DFT results

Task: estimate the DFT-PBE result for Al9WTaTi (Fmm2).
Answer: electronic density of states near the Fermi level (within about 0.4 eV) 0.255 states/eV per atom

Q: What does DFT (LDA) give for HfSi2 (hafnium disilicide) (Fm-3m)?
A: The electronic density of states near the Fermi level (within about 0.2 eV) is 0.677 states/eV per atom and the average Fermi velocity is 4.401 10⁵ m/s.

Q: What does DFT (LDA) give for PbSiAs2 (R3m) (at 1.5 GPa)?
A: The average volume per atom is 26.2 Å3/atom.

Q: What does PBE+U give for Gd4B2C3 (Pbam)?
A: The lattice parameter a is 6.586 Å, the cell length b is 12.83 Å and the lattice parameter c is 3.882 Å.

Task: estimate the DFT-PBEsol result for ZnCdSe2 (P3m1) (ε_biax = +1% in the (0001) plane).
Answer: strain energy E_s 1.264 meV/atom and mean in-plane normal stress in the tension-positive convention 0.942 GPa

Task: estimate the DFT-PBE result for AgCoO2 (P63/mmc).
Answer: average volume per atom 11.2 Å3/atom

Q: What does DFT-PBEsol give for a free-standing 2D crystal of MoTaSe4?
A: The E_vac − E_F is 5.46 eV.

Task: estimate the DFT (LDA) result for AlGaAs2 (Cm) (+1.6% [100] uniaxial strain, lateral dimensions fixed).
Answer: calculated minimum direct band gap 0.796 eV

Task: estimate the DFT-r2SCAN result for FePb2Tl2O6 (I4/mmm).
Answer: electronic density of states near the Fermi level (within about 0.4 eV) 0.285 states/eV per atom, spin polarisation in the vicinity of the Fermi level -0.23 % and maximum atom-resolved spin moment 2.981 Bohr magnetons

Q: What does DFT-PBE give for TiSnPb2O6 (P4/mmm)?
A: The average volume per atom is 13.3 Å3/atom.

Task: estimate the DFT-PBEsol result for a free-standing 2D crystal of LiAlBr4 (lithium tetrabromoaluminate).
Answer: electron affinity 3.56 eV

Q: What does DFT-PBEsol give for Ni12PtCoMn2 (I4/mmm)?
A: The average volume per atom is 11.0 Å3/atom.

Q: What does DFT-PBE give for GdAlO3 (R-3c) (+3% uniaxial strain along [1-100]) (remark: doubtful: the cells may differ in a second way, such as a distortion that only some of them made, so their differences needn't come from the stated change)?
A: The hole effective mass (harmonic mean over directions) is 1.945 mₑ, the strain energy E_s is 7.512 meV/atom and the applied uniaxial stress (σ > 0 for tension) is 7.903 GPa.

As measured, SrRuO3 (perovskite, Pnma) has an ordered moment of 1.4 μB (for Ru, neutron diffraction).
Task: estimate the DFT-PBE result for tetragonal SRO (I4/mcm).
Answer: electronic density of states near the Fermi level (within about 0.2 eV) 0.495 states/eV per atom, spin polarisation in the vicinity of the Fermi level -19.83 % and maximum atom-resolved spin moment 0.862 Bohr magnetons

Task: estimate the WC result for InIrPt2 (P4/mmm).
Answer: calculated band gap E_g 0.00 eV

Q: What does rev-vdW-DF2 give for Mo4S5SeTe2 (P3m1)?
A: The electronic density of states near the Fermi level (within about 0.4 eV) is 0.114 states/eV per atom.

Task: estimate the DFT-PBE result for InYN2 (R-3m) (lattice parameters set to ScInN2 values).
Answer: avg. NN distance r_NN 2.302 Å and average Y-site bond length (6 nearest neighbors) 2.314 Å

Q: What does DFT-PBE give for TiNbSiGe (Pmmm)?
A: The electronic density of states near the Fermi level (within about 0.2 eV) is 0.610 states/eV per atom and the average Fermi velocity is 4.599 10⁵ m/s.

Task: estimate the DFT (LDA) result for AlGa5N6 (P31m) (-2% axial strain in the [11-20] direction).
Answer: calculated band gap E_g 2.01 eV

Q: What does DFT-r2SCAN give for Ta2NbTi2C5 (R3m) (external pressure of 4.5 GPa)?
A: The electronic density of states near the Fermi level (within about 0.2 eV) is 0.280 states/eV per atom.

Task: estimate the DFT-HSE06 result for MoVCl6 (P-31m) (lattice parameters set to VMoBr6 values).
Answer: net spin moment 0.62 μB/atom

Experiment gives HfO2 (amorphous) a band gap of 5.7 eV (electron energy loss spectroscopy).
Q: What does GW (G₀W₀@PBE) give for rutile hafnium oxide (P42/mnm)?
A: The calculated band gap E_g is 5.44 eV.

Task: estimate the DFT-r2SCAN result for ε-iron monosilicide (P213) (ε_biax = +2% in the (111) plane).
Answer: average volume per atom 11.0 Å3/atom

Q: What does DFT-r2SCAN give for LiSbTe2 (R-3m) (remark: doubtful: it includes the strain energy of another functional's geometry)?
A: The heat of formation is -0.49 eV atom⁻¹.